According to r2SCAN, GaSb (F-43m) (in shear on (111) along [11-2], other stresses relaxed) has a minimum eigenvalue of the acoustic tensor at 24.5% shear strain of 4.6 GPa.
At the r2SCAN level, niobium trialuminide (I4/mmm, no. 139) (D022 structure, [100] tensile loading, all other stress components relaxed to zero) (remark: past the first instability in r2SCAN) shows a minimum acoustic wave modulus ρv_min² (15% strain in tension) of 17.3 GPa.
At the r2SCAN level, SnO2 (P42/mnm) (rutile-type structure, in tension along [100], other stresses relaxed) shows a minimum acoustic wave modulus ρv_min² (15% strain in tension) of 40.2 GPa and a minimum acoustic wave modulus ρv_min² (22.5% strain in tension) of 26.0 GPa.
At the r2SCAN level, BAs (F-43m) (under a constant hydrostatic tension of 2 GPa, in shear on (111) along [11-2], other stresses relaxed, stress and strain counted from the hydrostatic state) shows a minimum eigenvalue of the acoustic tensor at 35% shear strain of 12.6 GPa.
According to r2SCAN, CoAl (Pm-3m) (in uniaxial strain normal to (110), lateral lattice held) (remark: run without spin, though a magnetic state lies lower at the highest stress; past the first instability in r2SCAN) has a minimum acoustic wave modulus ρv_min² (15% strain in tension) of -3.3 GPa, a minimum acoustic wave modulus ρv_min² (18% strain in tension) of -13.6 GPa and a minimum acoustic wave modulus ρv_min² (21% strain in tension) of -20.3 GPa.
According to r2SCAN, hafnium (P63/mmc, no. 194) (shear plane (0001), shear direction [1-100], remaining stresses zero) has a minimum eigenvalue of the acoustic tensor at 14% shear strain of 11.8 GPa.
At the r2SCAN level, indium arsenide (F-43m, no. 216) ([100] compression with full transverse and shear relaxation) shows a ρv² of the softest acoustic phonon as q → 0 (compressive strain ε = 20%) of 6.2 GPa.
According to r2SCAN, platinum (Fm-3m, no. 225) (under uniaxial tension along [100], all other stress components relaxed) (remark: a lower, probably false magnetic state was set aside; past the first instability in r2SCAN) has a minimum acoustic wave modulus ρv_min² (7.5% strain in tension) of -9.0 GPa, a minimum acoustic wave modulus ρv_min² (10% strain in tension) of -20.0 GPa, a minimum acoustic wave modulus ρv_min² (15% strain in tension) of -48.3 GPa and a minimum acoustic wave modulus ρv_min² (25% strain in tension) of -81.8 GPa.
At the r2SCAN level, titanium disilicide (Cmcm, no. 63) (C49 structure, axes a < c < b, uniaxial tension along [100], other stresses relaxed) (remark: past the first instability in r2SCAN) shows a minimum acoustic wave modulus ρv_min² (15% strain in tension) of -14.5 GPa.
At the r2SCAN level, cadmium selenide (F-43m, no. 216) (shear plane (111), shear direction [1-10], remaining stresses zero) shows a minimum eigenvalue of the acoustic tensor at 31.5% shear strain of 1.4 GPa.
According to r2SCAN, tantalum disilicide (P6222, no. 180) (C40 crystal, shear plane (0001), shear direction [01-10], cell otherwise free to relax) has a minimum eigenvalue of the acoustic tensor at 17.5% shear strain of 54.3 GPa.
According to r2SCAN, hafnium disilicide (Cmcm, no. 63) (C49-type, c < a < b, uniaxial tensile stress along [001], other stress components zero) has a minimum acoustic wave modulus ρv_min² (10% strain in tension) of 49.5 GPa.